Within r2SCAN, the copper silicide CuSi3 in Pmma is found to have an E_form of 0.0 eV per atom.